Within r2SCAN+rVV10, tetragonal Cu2 Ga6 Ti3 Zn1 (I4/mmm) is found to have a density of 7.21 g/cm³, an energy above competing phases of 85 meV/atom, a cohesive energy of 3.92 eV/atom and a states at Fermi level of 0.49 per eV per atom. Al2Te5 (C2/c) was studied in r2SCAN+rVV10, where its density equals 4.81 g/cm³, its energy above competing phases equals 16 meV/atom and its cohesive energy equals 3.23 eV/atom. Within r2SCAN, orthorhombic As1 O6 Te1 Tl1 (Imma) is found to have a density of 7.10 g/cm³, an energy above competing phases of 23 meV/atom and a cohesive energy of 3.81 eV/atom. HfW3N6 (P63/mcm) was studied in r2SCAN, where its density equals 11.47 g/cm³, its energy above competing phases equals 73 meV/atom, its cohesive energy equals 6.74 eV/atom and its states at Fermi level equals 0.14 per eV per atom.